First-principles data

## Mn2Ni4GaGe (space group P4/mmm)
r2SCAN results
ρ: 8.44 g/cm³
E_compound − E_competing phases: 0 meV/atom
E_coh: 4.32 eV atom⁻¹
DOS at E_F: 0.36 per eV per atom

## Tl3GaTe4 (space group I-42m)
r2SCAN+rVV10 results
bulk modulus B: 28 GPa

## NaClO4 (space group P-43m, #215)
PBE0 results
net spin moment: 0.00 μ_B/atom

## KDyO2 (space group R-3m)
HSE06 results
cell volume per atom: 16.1 Å^3/atom

## TiOBr (space group Pmmn)
r2SCAN+U+rVV10 results
ΔH_f: -2.44 eV atom⁻¹

## BaPb2I6 (space group P-62m, #189)
vdW-DF-cx results
ρ: 6.52 g/cm³

## Re2Be3B (space group P63/mmc)
r2SCAN results
net spin moment: 0.00 μ_B/atom

## NpCoB4 (space group Pbam, #55)
PBEsol, Reuss's bound at 300 K results
Reuss lower bound on the bulk modulus at T = 300 K from GGA-PBEsol: 234.9 GPa